Simulation summary

PbBeSiO4 [P6_3, #173] | PBE | calculated Eg 4.06 eV
lead rhenium oxide (Pb2ReO5) [Ibam, #72] | PBEsol | crystallographic density Dx 8.93 g/cc | total DOS at the Fermi energy 0.08 per eV per atom
FePd [Cmmm] | r2SCAN | average volume per atom 13.7 Å³/atom
Ba2GdNiO6 [Fm-3m] | r2SCAN+U | crystallographic density Dx 6.96 g/cc | total DOS at the Fermi energy 0.57 per eV per atom